| Crystal | Space group | Theory | Crystallographic density Dx [g/cm³] | Energy relative to the most stable decomposition products [meV per atom] | Cohesive energy (E_coh) [eV per atom] |
|---|---|---|---|---|---|
| PbZrO4 | I4_1/a, tetragonal | r²SCAN | 8.24 | 47 | 5.62 |